DFT results

Calculations on NbS4 (space group I4/mcm) with HSEsol yield a density of 3.41 g/cc and an E_compound − E_competing phases of 246 meV per atom. Measurements on NbS4 (amorphous) find a density of 3.38 g/cm³ (mechanochemically prepared powder, gas pycnometry). Calculations on intermetallic RhBi3 (space group Pnma, #62) with r²SCAN+rVV10 yield a density of 11.25 g/cc, an E_compound − E_competing phases of 41 meV per atom, a cohesive energy (E_coh) of 3.50 eV/atom and a N(E_F) of 0.53 per eV per atom. Measurements on it find a density of 11.34 g/cm³ (powder, 293 K, annealed at 250 C, immersion in CCl4).